Calculations on an O atom (bonded to 2 Ga; 2.85 Å from the defect) at interstitial H (charge -1; as H on metal; nearest metals Ga at 1.5 Å, In at 2.7 Å, Ga at 2.8 Å, Ga at 3.5 Å and Ga at 3.6 Å) in amorphous In-Ga mixed oxide with a molar In-to-Ga ratio of 1:2 with LAK on r2SCAN geometries (remark: such values missed their lab check; a learned potential made the glass; usually not the lowest form at this charge; includes a lasting rearrangement of the glass; the sign means little, as η is near 1) yield a ¹⁷O quadrupolar coupling constant C_Q of 4.61 MHz.
Calculations on a ferroelectric Pca2_1 HfO₂(001) film sandwiched between Mo(110) electrodes under short-circuit conditions (8 cation planes thick, bcc Mo strained to fit the film, abrupt single-domain model, polarization counted from cubic fluorite, with 1 O removed for each outermost cation at its top interface) with LDA on r2SCAN+rVV10 geometries (remark: not checked against measurements) yield a change in mean electron barrier of both interfaces on polarization reversal (P_up − P_down) of -0.73 eV.
Calculations on vacancy-assisted Zr migration in hafnium (P6₃/mmc, no. 194) (occupying the Hf lattice site, associated with a missing Hf atom) with r²SCAN (remark: not checked against measurements) yield a barrier to long-range 3D migration of 1.08 eV, a maximum saddle-point energy of the dopant-moving jumps, with the lowest dopant–vacancy pair as zero of 0.83 eV and a binding energy of the solute–vacancy pair (positive values mean binding) of 0.05 eV.
With r2SCAN+rVV10//rev-vdW-DF2, we obtain for the reaction Ir(CH2CHCH2)3* → Ir(CH2CHCH2)2(CH2CCH2)* + H* on Ir(111) precovered with 5.6 NH per nm² (1.61 nm² cell) (remark: the same calculation in rev-vdW-DF2 missed its lab check on clean surfaces' barriers; the layer has a lower arrangement that the search missed; the search may have missed a lower arrangement of the layer; any barrier to entering the layer is left out) a saddle-point energy with respect to the gaseous reactant of -0.17 eV.
With RPBE on r2SCAN+rVV10 geometries, we obtain for a parallel-plate capacitor of wurtzite-type Al₀.₇₅Y₀.₂₅N(0001) with both Ni(111) plates grounded (film: 8 cation layers, single domain, alloy ordering: zigzag minority-cation chains, electrodes: FCC Ni strained to film, interfaces: abrupt) (remark: not checked against measurements) an electric field across the film thickness (negative when opposing the polarisation) of 2.2 MV/cm.
Calculations on an O atom (neighbours Ga at 1.82 Å (which has 4 O), Zn at 1.88 Å (4 O), Zn at 1.97 Å (4 O)) in amorphous Ga-Zn oxide (Ga:Zn = 2:1) (defect-free, quenched sample 1, 1 eV broadening, energy scale calibrated to ZnO's measured peak) with r2SCAN with half a core hole (remark: such values missed their lab check; a learned potential made the glass) yield a photon energy at which the O K-edge absorption cross section first reaches 0.25 Mb of 532.01 eV, an O K-edge XAS centroid (528–548 eV) of 539.22 eV, a 1st peak energy in O K-XANES (of 3 peaks) of 535.2 eV, an O K-edge absorption peak energy (2nd of 3 peaks) of 539.3 eV and an O K-edge XANES peak position (peak 3 of 3) of 542.6 eV.
With PBEsol on HSE06 geometries, we obtain for F substituting for O next to Ga substituting for Zr in monoclinic zirconium dioxide (charge +1, spin 1/2, on the O site with 3 Zr at a mean 2.09 Å, about C1 symmetry, nucleus: Ga with 5 O at 1.90 to 2.12 Å, part of the defect, 2.12 Å from the atom with the most spin) (remark: a lower, rearranged state exists; the sign means little, as η is near 1) a ⁶⁹Ga nuclear quadrupole coupling eQV_zz/h of 19.9 MHz.
With HSE06-D3(BJ)//r2SCAN+rVV10, we obtain for the etch step (*Si)(*SiF)2SiF + Cl2(g) → (*Si)(*SiF)SiClF + *SiClF (Cl2 breaking the Si-Si chain bond) on Si(110) surface with each topmost Si atom bonded to one F atom (computational cell spanning 1.25 nm² in the surface plane) (remark: not checked against measurements) an adsorption energy E_ads before reaction (negative = exothermic) of -0.22 eV and an E(product) − E(separated reactants) of -1.55 eV.
With r²SCAN, we obtain for a Zn atom (neighbours O at 1.89, 1.97, 1.98 and 2.00 Å; nearest metal Zn at 2.66 Å) in amorphous In-Ga-Zn oxide (In:Ga:Zn = 1:2:1) (defect-free, quenched sample 7) (remark: not checked against measurements; a learned potential made the glass) a Zn 1s binding energy shift without final-state effects, relative to the Zn average in the defect-free film of 0.21 eV.
With r²SCAN, we obtain for Mn_Ni at the (111) twin boundary of MnP-type NiSi (Ni substitutional site, 1.3 Å off the boundary plane, 1 solute/1.14 nm²) (remark: not checked against measurements) a segregation energy relative to a substitutional site in bulk NiSi (negative = favorable segregation) of 0.01 eV.
Calculations on an ordered monolayer of the sulfonic acid C6H6O3S (R-SO3H → RSO3* + ½ H2, R = phenyl) on pristine Co(0001) (3.81 molecules/nm², 2 per cell) with optB88-vdW on rev-vdW-DF2 geometries (remark: not checked against measurements; noisy by about 0.05 eV) yield a work function of the bare surface of 5.24 eV.
Calculations on an O atom (bonded to 2 Si at 1.60 to 1.70 Å with an angle of 155°; 3.1 Å from the defect's centre; 1.0 Å into the amorphous SiO2 from the interface at the Si face (0001) of 4H-SiC) at an O vacancy with added F (charge -1; 0.8 Å into the amorphous SiO2 from the interface at the Si face (0001) of 4H-SiC) in a stack of 4H-SiC slab with SiO₂-covered polar surfaces with PBEsol ΔSCF on HSE06 geometries (remark: atoms' shifts narrowly missed their lab check; one small model of the interface; the passivant doesn't stay bonded at the defect) yield an O 1s binding energy shift relative to the average inside the defect-free amorphous SiO₂ of -1.65 eV, an initial-state term of the O 1s XPS chemical shift, measured from the mean peak position within the amorphous SiO₂ layer of the model without the defect of -0.96 eV and a ΔBE(O 1s), final-state component, w.r.t. avg. BE inside defect-free a-SiO₂ of -0.69 eV.
With RPBE on r2SCAN+rVV10 geometries, we obtain for one In atom on free-standing monolayer 1H-WSe2 with O in place of one Se of the upper face (remark: the same calculation in r2SCAN+rVV10 missed its lab check) a most favourable site energy, adatom on the perfect sheet taken as zero of 0.03 eV.
Calculations on the reaction Zr(C2H5)2* + 2 F* → Zr vacancy + ZrF2(C2H5)2(g) at a top Zr atom (originally bonded to 6 F) on amorphous ZrF4 (1.39 nm² cell) with r2SCAN+rVV10 (remark: not checked against measurements; one site of one small amorphous model) yield an energy to desorb the etch product of 2.99 eV.
With HSE, we obtain for Li substituting for Ga next to Zr substituting for Ga in β-gallium(III) oxide (C2/m, no. 12) (charge 0, spin 1/2, on the Ga site with 4 O at a mean 1.84 Å and the Ga site with 6 O at a mean 2.00 Å, about C1 symmetry, nucleus: Ga with 4 O at 1.83 to 1.86 Å, 3.28 Å from the atom with the most spin) (remark: the isotropic part lacks core polarization) a Fermi contact term for ⁶⁹Ga of -16.4 MHz and an anisotropic part (A∥ − a_iso)/2 of the ⁶⁹Ga hyperfine interaction of 0.52 MHz.
Calculations on a C atom (bonded to 3 H and Ga; C-Ga 1.99 Å) of intact adsorbed GaMe3 on β-Si3N4(10-10) with 4.5 NH2 and 4.5 NH per nm² (coverage 0.76 per nm²) with r2SCAN ΔSCF on r2SCAN+rVV10 geometries (remark: its lab check passed, but had no case like this) yield an E_B(C 1s) (adsorbate-free surface E_vac = 0, calibrated to one experimental line) of 287.56 eV.